Simulation summary

TASK gives an O vacancy in the near-interface region of crystalline monoclinic HfO2(001) on amorphous SiO2 (in monoclinic HfO2, 5.9 Å from interface 1, at a 3-Hf coordinated site) (remark: one site in one model; the same calculation in HSE06 missed its lab check) a transition level above valence band of monoclinic HfO2 (+2/+1) of 3.26 eV, a transition level above valence band of monoclinic HfO2 (+1/0) of 3.75 eV, a transition level above valence band of monoclinic HfO2 (0/-1) of 5.12 eV and a transition level above valence band of monoclinic HfO2 (-1/-2) of 5.19 eV.